Computed values

Hf3ZrN (space group P2/m) by r²SCAN+rVV10 -> modulus of rigidity 84 GPa, elastic modulus 210 GPa
W$_4$Zr$_9$B (space group P6$_3$/mmc) by r2SCAN -> modulus of rigidity 55 GPa, elastic modulus 146 GPa
La$_2$O$_4$ (space group C2/m) by r2SCAN -> modulus of rigidity 53 GPa, elastic modulus 141 GPa
ordered Zr$_{0.5}$Ti$_{0.5}$Ni (space group Amm2) by r2SCAN -> modulus of rigidity 31 GPa, elastic modulus 86 GPa
Ga$_2$Ni$_3$Sc (space group P$\bar{3}$m1) by r2SCAN -> modulus of rigidity 54 GPa, elastic modulus 143 GPa
scheelite-type rubidium perrhenate by r²SCAN+rVV10 -> modulus of rigidity 12 GPa, elastic modulus 30 GPa
BiAgNa (space group P4/nmm) by r²SCAN+rVV10 -> modulus of rigidity 8 GPa, elastic modulus 22 GPa
CdAl2GeN4 (space group I-42m) by r2SCAN -> modulus of rigidity 100 GPa, elastic modulus 255 GPa
NiGeTeO6 (space group P-31c) by r²SCAN+U -> modulus of rigidity 82 GPa, elastic modulus 211 GPa
Al$_3$Ti$_4$ (space group P6/mmm) by r2SCAN -> modulus of rigidity 102 GPa, elastic modulus 241 GPa
CuLaBaTe$_3$ (space group Pnma) by r2SCAN -> modulus of rigidity 19 GPa, elastic modulus 47 GPa
SmCsSiS$_4$ (space group P2$_1$2$_1$2$_1$) by r²SCAN+rVV10 -> modulus of rigidity 14 GPa, elastic modulus 37 GPa